Simulation summary

MoTaW₄ [Cmmm, No. 65]
functional: GGA-PBEsol
bulk elastic modulus: 297 GPa

ordered Cr₄Al₀.₅In₀.₅ [P1̄, No. 2]
functional: MACE-MPA-0 (machine-learned potential)
remark: not the ground state
bulk elastic modulus: 160 GPa

magnesia [Cmc2₁, No. 36]
functional: PET-OMAD-S (machine-learned potential)
bulk elastic modulus: 115 GPa
lab value: MgO (periclase, Fm-3m): bulk modulus 160.3 GPa

Al4Te2SeS [R3m]
functional: PET-MAD-S 1.6+D3(BJ) (machine-learned potential)
bulk elastic modulus: 24 GPa

AlFe₂Si [P4/mmm, No. 123]
functional: GGA-PBEsol
bulk elastic modulus: 227 GPa

Al₂WZn [I4/mmm, No. 139]
functional: GGA-PBEsol
bulk elastic modulus: 163 GPa

O₈SiSnZn₄ [I4̄, No. 82]
functional: rigid-ion Morse (force field)
bulk elastic modulus: 121 GPa

O₁₁P₄Pd₂S [P2, No. 3]
functional: GGA-PBEsol
bulk elastic modulus: 32 GPa

AsIn₃NP [Imm2, No. 44]
functional: GGA-PBEsol
bulk elastic modulus: 77 GPa

F₆GaRb₃ [P1̄, No. 2]
functional: PET-MAD-S 1.6+D3(BJ) (machine-learned potential)
bulk elastic modulus: 41 GPa

CsKTe [F4̄3m, No. 216]
functional: GGA-PBEsol
bulk elastic modulus: 13 GPa

CdPSb [C2, No. 5]
functional: PET-MAD-S 1.6 (machine-learned potential)
bulk elastic modulus: 37 GPa

CdSe₃TeZn₃ [Pm, No. 6]
functional: GGA-PBEsol
bulk elastic modulus: 57 GPa

PbSbTi₂Zr₂ [I4mm, No. 107]
functional: PET-OMAD-S (machine-learned potential)
bulk elastic modulus: 109 GPa

B3PAsSb [Imm2]
functional: vdW-DF
bulk elastic modulus: 112 GPa

NaPt₂Se₃ [R3̄m, No. 166]
functional: HSE
bulk elastic modulus: 34 GPa

In₂SSe₂ [Imm2, No. 44]
functional: GGA-PBEsol
bulk elastic modulus: 24 GPa

Mg₂Pt₃Zn₃ [Amm2, No. 38]
functional: GGA-PBEsol
bulk elastic modulus: 143 GPa

Mn₃NbRu₃Ta₂Ti₃ [Cmm2, No. 35]
functional: GGA-PBEsol
bulk elastic modulus: 239 GPa

Co₂HfSc₃ [Fmm2, No. 42]
functional: SevenNet-0 (machine-learned potential)
bulk elastic modulus: 73 GPa

Ni₄PdW [F4̄3m, No. 216]
functional: HSE12
bulk elastic modulus: 268 GPa

CsFeF6 [R-3m]
functional: HISS
bulk elastic modulus: 12 GPa

AsBiCa₂K₂ [P4mm, No. 99]
functional: GGA-PBEsol
bulk elastic modulus: 20 GPa

AuFe₂Ni₃ [P4/mmm, No. 123]
functional: GGA-PBEsol
bulk elastic modulus: 205 GPa

ordered Sn₀.₂₅Si₀.₆₂₅Ge₀.₁₂₅ [Pm, No. 6]
functional: GFN1-xTB (tight binding)
bulk elastic modulus: 79 GPa

Cl₄K₂S [I4/mmm, No. 139]
functional: PBE0
bulk elastic modulus: 12 GPa

CsRbO2Cl [Cm]
functional: SevenNet-0 (machine-learned potential)
bulk elastic modulus: 15 GPa

Ti4Ni4In2SbP [I-4]
functional: PET-OMat-S+D3(BJ) (machine-learned potential)
bulk elastic modulus: 136 GPa

ordered In₀.₅Ga₀.₅Sb [P2/m, No. 10]
functional: PET-MAD-S 1.6 (machine-learned potential)
remark: doubtful
bulk elastic modulus: 49 GPa

MgSc₂Sn [P4/mmm, No. 123]
functional: GGA-PBEsol
bulk elastic modulus: 68 GPa

At₂Zn [I4̄2d, No. 122]
functional: GGA-PBEsol
bulk elastic modulus: 10 GPa

Ir3Ge [I4/mcm]
functional: PET-OMAD-S (machine-learned potential)
bulk elastic modulus: 291 GPa